one adsorbed Mn atom on an Al(100) substrate by r²SCAN+rVV10 => distance to the nearest Al atom (at its lowest site) 2.56 Å, height above the clean surface's outermost atom (at its lowest site) 1.38 Å, magnitude of its Hirshfeld spin moment (at its lowest site) 4.14 μB